Simulation summary

Compound & System & Functional & Remark & 300 K lattice thermal conductivity at a defect density of 1E21 cm-3 [W m-1 K-1] \\
\hline
4H-SiC & Si-site Sr, 4H, Si(k) site, q = -2, free-carrier scattering neglected, directionally averaged & r²SCAN + T-matrix and Boltzmann transport & this method missed its lab check on dopants that give free carriers; the defect's scattering is probably a little low; may not be converged in the phonon mesh; rough, as it's largely extrapolated to long waves & 45.9 \\